{"compound": "Si0.75Ge0.25(001) channel strained to Si with HfO2/SiO2 as gate dielectric", "system": "O atom (bonded to 2 Si at 1.61 to 1.65 Å with an angle of 148°; 2.2 Å from the defect's centre; 1.1 Å into the amorphous SiO2 from the Si0.75Ge0.25/SiO2 interface at the channel's upper face) at an O vacancy (charge 0; at the Si0.75Ge0.25/SiO2 interface at the channel's upper face) in a stack", "method": "HSE06", "remark": "one small model of the interface; the alloy is an ordered stand-in", "O IAO charge (ground state) [e]": -0.90}
{"compound": "a-ZrO2/a-Al2O3 stack", "system": "O atom (bonded to 4 Al at 1.79 to 2.06 Å; 4.5 Å from the defect's centre; 4.1 Å into the amorphous Al2O3 from the interface) at an O vacancy (charge 0; 3.1 Å into the amorphous Al2O3 from the interface) in a stack", "method": "HSE06", "remark": "one small model of the interface; includes a wider rearrangement of the stack", "O IAO charge (ground state) [e]": -0.86}